Calculated properties

We ran DFT (PBEsol) on a (110) film of AuAg8 (about 12 Å thick ({100} on the underlying cubic axes), with Cd for the outermost Ag) and found that its mean nearest-neighbor separation is 2.864 Å, its geometric thickness (center to center of the outermost atoms) is 10.41 Å and its distance from a substituent to the closest unsubstituted atom of the slab is 2.942 Å. When the (010) surface of YScFe2CGe2 [Cm] (3.9 Å film) is calculated with DFT (PBEsol), the mean nearest-neighbor separation is 2.074 Å, the extent of the slab's atomic coordinates along the surface normal is 3.031 Å and the shortest interatomic distance is 1.726 Å. We ran r2SCAN meta-GGA on the (001) surface of rock-salt ThN [Fm-3m] (15.4 Å film) and found that its mean nearest-neighbor separation is 2.477 Å, its extent of the slab's atomic coordinates along the surface normal is 12.74 Å and its shortest interatomic distance is 2.378 Å. We ran HSE06 hybrid DFT on the (110) surface of BaSn2O3 [C2/c] (15.0 Å film) and found that its mean nearest-neighbor separation is 2.134 Å, its extent of the slab's atomic coordinates along the surface normal is 13.53 Å and its shortest interatomic distance is 1.956 Å. When CrAsTe(0 0 1) surface [No. 198] (t_film = 6.3 Å) is calculated with DFT (PBEsol), the mean nearest-neighbor separation is 2.498 Å, the extent of the slab's atomic coordinates along the surface normal is 4.221 Å and the shortest interatomic distance is 2.414 Å. We ran r2SCAN meta-GGA on the (11-20) surface of AgZnGa [P3m1] (7.3 Å film) and found that its mean nearest-neighbor separation is 2.643 Å, its extent of the slab's atomic coordinates along the surface normal is 5.715 Å and its shortest interatomic distance is 2.597 Å. When RbCl2F(1 1 0) surface [No. 123] (t_film = 11.2 Å) is calculated with HSE06 hybrid DFT, the mean nearest-neighbor separation is 2.327 Å, the extent of the slab's atomic coordinates along the surface normal is 8.702 Å and the shortest interatomic distance is 2.029 Å. We ran r2SCAN meta-GGA on the (010) surface of KCNSe [Pbcm] (6.7 Å film) and found that its mean nearest-neighbor separation is 1.730 Å, its extent of the slab's atomic coordinates along the surface normal is 5.885 Å and its shortest interatomic distance is 1.176 Å. We ran DFT (PBEsol) on a (001) surface slab of Li2CuSn2 (approximately 10 Å thick, with Zn on the outermost Li sites) and found that its mean nearest-neighbor separation is 2.609 Å, its geometric thickness (center to center of the outermost atoms) is 7.917 Å and its distance from a substituent to the closest unsubstituted atom of the slab is 2.548 Å. When the (010) surface of RhNbO4 [P2/c] (17.1 Å film) is calculated with HSE06 hybrid DFT, the mean nearest-neighbor separation is 1.920 Å, the extent of the slab's atomic coordinates along the surface normal is 15.84 Å and the shortest interatomic distance is 1.841 Å. When the (010) surface of V3W3Cr2 [Immm] (10.7 Å film) is calculated with r2SCAN meta-GGA, the mean nearest-neighbor separation is 2.541 Å, the extent of the slab's atomic coordinates along the surface normal is 8.617 Å and the shortest interatomic distance is 2.463 Å. We ran r2SCAN meta-GGA on Ta2VC2(11-20) surface [No. 166] (t_film = 9.2 Å) and found that its mean nearest-neighbor separation is 2.064 Å, its extent of the slab's atomic coordinates along the surface normal is 7.680 Å and its shortest interatomic distance is 1.961 Å. When NbAu2(0 0 1) surface [No. 63] (t_film = 9.6 Å) is calculated with r2SCAN meta-GGA (remark: doubtful: the cells may differ in a second way, such as a distortion that only some of them made, so their differences needn't come from the stated change), the mean nearest-neighbor separation is 2.751 Å, the extent of the slab's atomic coordinates along the surface normal is 7.406 Å and the shortest interatomic distance is 2.601 Å. We ran DFT (PBEsol) on a (001) film of YScSb2 (about 8 Å thick ({110} on the underlying cubic axes), with As for the outermost Sb) and found that its mean nearest-neighbor separation is 2.786 Å, its geometric thickness (center to center of the outermost atoms) is 5.993 Å and its distance from a substituent to the closest unsubstituted atom of the slab is 2.679 Å. When Lu2TlF7(1 0 0) surface [No. 65] (t_film = 3.4 Å) is calculated with HSE06 hybrid DFT, the mean nearest-neighbor separation is 2.183 Å, the extent of the slab's atomic coordinates along the surface normal is 2.875 Å and the shortest interatomic distance is 2.004 Å. We ran HSE06 hybrid DFT on KGeNO(1 0 0) surface [No. 29] (t_film = 14.4 Å) and found that its mean nearest-neighbor separation is 1.981 Å, its extent of the slab's atomic coordinates along the surface normal is 12.93 Å and its shortest interatomic distance is 1.700 Å.